formula	space group	case	theory	remark	result
W3Se2Te4	P-6m2	-1% biaxial strain in the (0001) plane	r²SCAN+rVV10	-	elastic strain energy 2.892 meV atom⁻¹; average in-plane stress (σ_xx + σ_yy)/2 (tensile > 0) -1.855 GPa
ZrNi2In5	I4/mmm, #139	under biaxial strain of +1% in the (001) plane	PET-MAD-S 1.6 (machine-learned potential)	-	elastic strain energy 1.612 meV atom⁻¹; average in-plane stress (σ_xx + σ_yy)/2 (tensile > 0) 1.378 GPa
ordered Sn0.75Ge0.25Se	R3m, #160	+0.5% uniaxial strain parallel to [0001]	PBEsol	-	elastic strain energy 0.054 meV atom⁻¹; longitudinal stress in uniaxial tension (+) or compression (−) 0.155 GPa
Y2Si2O7 (yttrium disilicate)	P21/m, #11	applied [001]–[010] shear of +2.25%	PET-OMat-S (machine-learned potential)	-	elastic strain energy 1.571 meV atom⁻¹; shearing stress 1.676 GPa
MgZnTe2	Pmn21	+3% uniaxial strain along [100], other dimensions held	r2SCAN	-	elastic strain energy 5.984 meV atom⁻¹; longitudinal stress in uniaxial tension (+) or compression (−) 2.001 GPa
Ca3RhCu	P21/m	+1.6% biaxial strain in the (100) plane	MACE-MPA-0 (machine-learned potential)	-	elastic strain energy 1.894 meV atom⁻¹; average in-plane stress (σ_xx + σ_yy)/2 (tensile > 0) 0.714 GPa
Al5PSb4	R3m	+0.5% biaxial strain in the (0001) plane	PBEsol	-	elastic strain energy 0.487 meV atom⁻¹; average in-plane stress (σ_xx + σ_yy)/2 (tensile > 0) 0.594 GPa
Y2C3N6	R-3c	+3.6% biaxial strain in the (0001) plane	PBEsol	-	elastic strain energy 11.42 meV atom⁻¹; average in-plane stress (σ_xx + σ_yy)/2 (tensile > 0) 3.281 GPa
Mg4ZnCdO6	C2, #5	+1% uniaxial strain parallel to [010]	PET-MAD-S 1.6 (machine-learned potential)	-	elastic strain energy 0.816 meV atom⁻¹; longitudinal stress in uniaxial tension (+) or compression (−) 2.488 GPa
C6N4 (tetracyanoethylene)	P21/c, #14	under biaxial strain of +0.8% in the (010) plane	rev-vdW-DF2	-	elastic strain energy -0.069 meV atom⁻¹; average in-plane stress (σ_xx + σ_yy)/2 (tensile > 0) 0.137 GPa
Co3Ni3GeSi5	Pmm2, #25	under biaxial strain of -1% in the (001) plane	PET-OMat-S (machine-learned potential)	-	elastic strain energy 2.223 meV atom⁻¹; average in-plane stress (σ_xx + σ_yy)/2 (tensile > 0) -3.079 GPa
Pt2Mo-type VNi2	Immm, #71	under biaxial strain of +3.6% in the (001) plane	r2SCAN	doubtful	elastic strain energy 36.97 meV atom⁻¹
Ca2Rh3Zn	R-3m	+2% uniaxial strain along [0001]	PET-MAD-S 1.6 (machine-learned potential)	-	elastic strain energy 3.400 meV atom⁻¹; longitudinal stress in uniaxial tension (+) or compression (−) 3.101 GPa
Pb4SbAsBr2	I-4m2	+4.5% biaxial strain in the (001) plane, other dimensions held	PBEsol	-	elastic strain energy 36.88 meV atom⁻¹; average in-plane stress (σ_xx + σ_yy)/2 (tensile > 0) 3.776 GPa
ordered Ga0.25Al0.75As	R3m, #160	under biaxial strain of -3% in the (0001) plane	GFN1-xTB (tight binding)	-	elastic strain energy 17.33 meV atom⁻¹; average in-plane stress (σ_xx + σ_yy)/2 (tensile > 0) -4.338 GPa
NpRh2Ge2	I4/mmm, #139	+1.5% (110) biaxial strain, out-of-plane dimension fixed	CHGNet 0.3.0 (machine-learned potential)	-	elastic strain energy 6.213 meV atom⁻¹; average in-plane stress (σ_xx + σ_yy)/2 (tensile > 0) 3.385 GPa